First-principles data

* gaseous Ga(NCO)3, name: tris(isocyanato)gallium: PBE0-D3(BJ)//ωB97X-D3(BJ) (remark: not checked against measurements) IP_vert 10.92 eV, first adiabatic ionization energy 10.74 eV, electron affinity (vertical) 0.46 eV, adiabatic electron affinity 2.15 eV, vertical photodetachment energy of the anion 3.51 eV
* CH2CC* on Si-terminated TiSi2(021) (C49 phase, cell with a < c < b): optB88-vdW//rev-vdW-DF2 (remark: the same calculation in rev-vdW-DF2 missed its lab check) formation energy referenced to gas-phase CH4 and H2 3.64 eV
* SiCl(ads) on W(110), supercell area of 1.14 nm²: r²SCAN+rVV10//rev-vdW-DF2 (remark: at best metastable in rev-vdW-DF2; a forced packing, past saturation; lies above a mixture of thinner and denser layers in rev-vdW-DF2) average formation energy per adsorbate at a coverage of 11.4 nm⁻², relative to gas-phase SiH4, HCl and H2 -1.94 eV, average formation energy per adsorbate at a coverage of 13.2 nm⁻², relative to gas-phase SiH4, HCl and H2 -1.22 eV
* Al3Ti (titanium trialuminide) [I4/mmm, tetragonal], TiAl3-type (D0_22), 0.2 at.% Al-rich: r²SCAN + dilute-defect thermodynamics (remark: this method missed its lab check on diffusion in compounds; uses lower magnetic states in which it wasn't relaxed) total effective activation energy Qc for diffusion parallel to the c axis by the Ti antisite/vacancy defect pair at 300 °C, sum of formation and migration terms 7.01 eV
* W 5-mer on Si(111) with a complete CH3 termination of one CH3 on every top Si atom, lowest-energy geometry found, no chemical reaction with the support: r²SCAN+rVV10 (remark: this method missed its lab check) energy per atom above the bulk-metal reference 4.24 eV, Eb = (E_slab + n E_atom − E_cluster/slab)/n 4.11 eV
* amorphous InGaZnO4 (cooled at 270 K/ps), Ga atom (bonded to 4 O; 2.58 Å from the defect) at interstitial H (charge +1; as a hydroxyl; nearest metals Ga at 2.4 Å, Zn at 2.6 Å, Ga at 2.6 Å, In at 2.7 Å and In at 2.7 Å): HSE06 on r²SCAN geometries (remark: such values missed their lab check; a learned potential made the glass) ⁷¹Ga NMR quadrupolar coupling parameter C_Q 20.0 MHz
* amorphous TiO2 with 4.1 OH per 100 Å² of surface, HfCl4 adsorbed on a full inhibitor layer of pyridine (bound by pyridine + H* → C5H6N*; 1.4 per nm²), less one molecule per cell,, surface cell area 1.46 nm²: optB88-vdW//r²SCAN+rVV10 (remark: not checked against measurements; one patch of a glass that a learned potential made) non-dissociative adsorption energy (negative if bound) -2.29 eV
* polar orthorhombic (Pca21) Hf0.5Zr0.5O2 with Gd on 6.25% of the cation sites and compensating vacancies on 1.56% of the O sites, (111) film at +2% biaxial strain, one quasi-random Hf15Zr15Gd2O63 cell, uniform polarization reversal through the tetragonal structure: r²SCAN+rVV10 (remark: not checked against measurements; the tetragonal structure is distorted) barrier height for polarization switching 35.3 meV per formula unit, energy of the polarization-reversed state with respect to the starting state, for a fixed dopant arrangement 14.9 meV per formula unit, half of the polarisation reversal 2P_s along the c-axis 43.2 μC/cm2, spontaneous polarization in the film thickness direction 24.5 μC/cm2
* hexagonal gallium(III) nitride, H–P complex (H_i–P_N), charge +1, Cs symmetry, local vibrational mode: the 3rd highest of 6 found about its light atoms: RPBE at r²SCAN's lattice (remark: the structure may be metastable in r2SCAN; may lie within the host's longitudinal optical band) harmonic vibrational frequency 738 cm-1
* CHCC on the (10-15) surface of ruthenium: rev-vdW-DF2 shortest interfacial C–Ru bond, adsorbate C to surface Ru 1.98 Å, maximum C-C bond length within the adsorbate 1.35 Å, C-H bond length of the adsorbed species 1.09 Å
* RuO4 adsorbed on bare RuO2(110), coverage 0.85 per nm², intact: rev-vdW-DF2 closest bonding distance of adsorbate O to surface Ru 1.95 Å
* hydroxylated MgO(111) surface with 13.1 bridging OH groups per nm², surface Mg atom (bonded to 5 O, and to O of the adsorbate; 1.1 Å below the adsorbate-free surface's top heavy atom; one of 3 alike) beside reacted atomic O (turned into HO2 (with OH from the slab, on Mg)), at a coverage of 1.09/nm²: PBEsol ΔSCF on r²SCAN+rVV10 geometries (remark: other products may be lower) XPS chemical shift of Mg 2p3/2 from the substrate component 0.09 eV